DFT results

Within DFT-HSE06, tetragonal Ta5Fe (P4/mmm) is found to have a density of states within about 0.2 eV of the Fermi energy of 0.704 states/eV per atom, a DOS spin polarization near EF of 5.33 % and a largest local magnetic moment (spin contribution) of 2.246 Bohr magnetons.

Within DFT-r2SCAN, tetragonal MgY2Ga2(100) surface (P4/mbm) (3.7 Å thick film) is found to have a density of states within about 0.2 eV of the Fermi energy of 1.052 states/eV per atom.

Within DFT-PBEsol, rhombohedral SrIr2CuGa4 (R-3m) is found to have a density of states within about 0.2 eV of the Fermi energy of 0.465 states/eV per atom, a G_Hill of 28.70 GPa, a Young's modulus (Voigt–Reuss–Hill average) of 77.84 GPa, an elastic constant C11 of 194.0 GPa, an elastic constant C12 of 104.1 GPa and an elastic constant C13 of 45.72 GPa.

Within vdW-DF-cx, rhombohedral Ag2Cu3(10-11) surface (R-3m) (4.7 Å thick film) is found to have a density of states within about 0.2 eV of the Fermi energy of 0.260 states/eV per atom.

The (11-20) surface of HfZrCS (R3m) (10.1 Å film) was studied in DFT-HSE06, where its density of states within about 0.2 eV of the Fermi energy equals 0.270 states/eV per atom.

Within optB88-vdW, the (100) surface of Ru4Rh5 (I4/mmm) (8.0 Å film) is found to have a density of states within about 0.2 eV of the Fermi energy of 1.295 states/eV per atom.

Within vdW-DF3-opt2, cubic Pd2P(111) surface (Fm-3m) (9.8 Å thick film) is found to have a density of states within about 0.2 eV of the Fermi energy of 0.587 states/eV per atom.

orthorhombic LaRu2GeN(100) surface (Cmcm) (3.9 Å thick film) was studied in DFT-r2SCAN, where its density of states within about 0.2 eV of the Fermi energy equals 0.574 states/eV per atom.